Task: estimate the RPBE//r²SCAN+rVV10 result for the etch step (*Si)2(*SiF)Si• + IF5(g) → (*Si)2(*SiF)SiF + IF4(g) (the dangling bond taking F from IF5) on Si(100)-(2×1), with one F on each dimer atom (1.18 nm² cell) (remark: r2SCAN+rVV10 missed its lab check on barriers; semilocal DFT tends to lower or remove radicals' barriers).
Answer: barrier height measured from the adsorbed state 0.17 eV, energy of the transition state relative to the isolated reactants 0.34 eV, reverse reaction barrier with the products still adsorbed 1.66 eV and overall barrier including desorption (largest rise from any state to a later one) 0.34 eV

Q: What does HSE06 on r²SCAN geometries give for an O atom (bonded to 1 In, 2 Ga and 1 Zn; 3.47 Å from the defect) at interstitial H (charge -1; as a hydroxyl; nearest metals Ga at 2.5 Å, Ga at 2.5 Å, Zn at 2.6 Å, Zn at 3.0 Å and In at 3.3 Å) in a-InGaZnO4 (remark: such values missed their lab check; a learned potential made the glass; it may ionize in a larger cell; metals trap two of the electrons, and in HSE06 such forms are almost never as stable as charge +1; includes a lasting rearrangement of the glass)?
A: The ¹⁷O quadrupole coupling C_Q (eQV_zz/h) is 3.00 MHz.

Q: What does HSE06-D3(BJ)//r²SCAN+rVV10 give for tricarbonyl(cycloheptatriene)molybdenum adsorbed on a full inhibitor layer of butylphosphonic acid (bound by BuPO3H2 + OH* → PC4H10O3* + H2O; 3.4 per nm²) on amorphous SiO2 with 4.1 OH/nm² (slab cell with a surface area of 1.45 nm²) (remark: not checked against measurements; one patch of a glass that a learned potential made; the slab has a lower form)?
A: The energy of molecular adsorption, with negative values meaning bound is -0.78 eV.

Q: What does r²SCAN+rVV10 give for initially clean m-HfO2(-111) with an adsorbed HF density of 10.7 × 10¹⁴ cm⁻² (A = 1.31 nm² per surface cell) (remark: a rebuilt layer, which a real surface needn't reach)?
A: The N_broken (back bonds, per cell) is 10.

Task: estimate the r2SCAN result for In-doped wurtzite Al0.67Sc0.33N with In on 16.7% of cation sites (cell and ions relaxed to zero stress, single Al24Sc16In8N48 SQS cell).
Answer: stiffened longitudinal acoustic velocity along c 7.76 km/s

Q: What does optB88-vdW//rev-vdW-DF2 give for HCHO adsorbed on Ru(0001) precovered with 1.9 (EtCp) per nm² (1.59 nm² cell) (remark: the same calculation in rev-vdW-DF2 missed its lab check on clean surfaces)?
A: The chemisorption or physisorption energy (negative if bound) is -1.35 eV.

Task: estimate the HSE06 (partly with r²SCAN force constants) + T-matrix and Boltzmann transport result for interstitial Al in wurtzite GaN (space group P63mc) (charge +3, no free-carrier scattering, 1e20 defects/cm³) (remark: the same calculation in r2SCAN missed its lab check on dopants that give free carriers; the defect's scattering is probably a little low).
Answer: mean defect-induced phonon scattering rate at 1 THz 0.30 ns⁻¹, mean defect-induced phonon scattering rate at 1.5 THz 1.9 ns⁻¹, mean defect-induced phonon scattering rate at 2 THz 8.4 ns⁻¹, mean defect-induced phonon scattering rate at 3 THz 130 ns⁻¹, mean defect-induced phonon scattering rate at 4 THz 140 ns⁻¹ and mean defect-induced phonon scattering rate at 6 THz 140 ns⁻¹

Q: What does r²SCAN molecular dynamics give for one impact of a neutral 25 eV F atom on bare Mo(110) (incident along the normal, on a line that passes 0.87 Å from Mo at the top and 0.84 Å from Mo 2.1 Å below the top, slab at 0 K, depths below the host's highest atom, negative above it) (remark: one trajectory, not a mean)?
A: The PE gain (t = 0.5 fs) is -2.47 eV, the PE gain (t = 4.3 fs) is -3.84 eV, the PE gain (t = 7.9 fs) is -4.38 eV, the PE gain (t = 11.8 fs) is 6.16 eV, the PE gain (t = 13.2 fs) is 10.80 eV and the PE gain (t = 17 fs) is 1.07 eV.